At the PET-MAD-S 1.6 (machine-learned potential) level, Mo1 Nb1 in Cmme, No. 67 (remark: without LO-TO splitting) shows a highest optical phonon frequency at Γ of 218 1/cm.